clean (111) surface of copper, one impact of a neutral 50 eV Ar atom, incidence angle 75° from the surface normal, impact parameters 1.76 and 1.16 Å to two top-layer Cu atoms, slab at 0 K, depth measured from the topmost host atom, positive inward by r2SCAN molecular dynamics (remark: one trajectory, not a mean) => gain in potential energy (at 145.6 fs) 0.79 eV, gain in potential energy (at 189.8 fs) 0.62 eV
α-quartz SiO2(0001) with 9.7 geminal silanols per nm², one impact of a neutral 50 eV Ar atom, incident along the normal, aimed at a point 0.1 Å from the highest Si atom, on a line that passes 1.36 Å from O at the top and 1.42 Å from O 0.2 Å below the top, slab at 0 K, depths below the host's highest atom, negative above it by r2SCAN molecular dynamics (remark: the total energy wasn't well conserved; one trajectory, not a mean) => gain in potential energy (at 0.8 fs) -0.01 eV, gain in potential energy (at 5 fs) 0.20 eV, gain in potential energy (at 9.2 fs) 1.86 eV, gain in potential energy (at 13.5 fs) 8.40 eV, gain in potential energy (at 19 fs) 20.58 eV, gain in potential energy (at 21.1 fs) 22.91 eV
H/Si(110) (initially one H atop each surface Si) with 1.6 × 10¹⁴ cm⁻² of added HCl, recoil ejection of Cl from the surface, outermost Cl atom with 1 Cl-Si bond to the surface, 4.276 eV recoil along the outward surface normal, 1.25 nm² cell, 0 K, single trajectory by r2SCAN molecular dynamics => gain in potential energy (at 10.64 fs) 0.51 eV, gain in potential energy (at 23.34 fs) 1.30 eV, gain in potential energy (at 38.74 fs) 1.84 eV, gain in potential energy (at 69.54 fs) 2.45 eV, gain in potential energy (at 98.14 fs) 3.07 eV, gain in potential energy (at 159.74 fs) 3.11 eV
reconstructed amorphous InGaZnO₄ with OH, then OH replaced by Cl at 5.2 per nm², recoil ejection of GaCl from the surface, kick along the outward normal to the group GaCl as a whole with ligands that it shared with its neighbours, which has 3 Ga-O and 1 Cl-In bonds to the surface and whose Ga lies 3.27 Å below the highest atom, 1.16 nm² cell at 0 K, one trajectory after a recoil of 15.49 eV by r2SCAN molecular dynamics (remark: a learned potential made the glass) => gain in potential energy (at 97.3 fs) 9.48 eV, gain in potential energy (at 119.8 fs) 9.88 eV, gain in potential energy (at 145.3 fs) 10.34 eV, gain in potential energy (at 172.3 fs) 10.20 eV, gain in potential energy (at 199.3 fs) 10.07 eV
hydroxylated monoclinic HfO2(-111), with 2.3 terminal OH, 2.3 bridging OH and 2.3 H2O per nm², one impact of a neutral 50 eV Ar atom, incident along the normal, on a line that passes 1.16 Å from H 0.2 Å above the top and 1.18 Å from O 0.3 Å below the top, slab at 0 K, depths below the host's highest atom, negative above it by r2SCAN molecular dynamics (remark: the total energy wasn't well conserved; one trajectory, not a mean) => gain in potential energy (at 0.8 fs) -0.02 eV, gain in potential energy (at 5 fs) 0.08 eV, gain in potential energy (at 9.2 fs) 1.09 eV, gain in potential energy (at 13.4 fs) 4.92 eV, gain in potential energy (at 17.8 fs) 8.17 eV, gain in potential energy (at 22.7 fs) 5.73 eV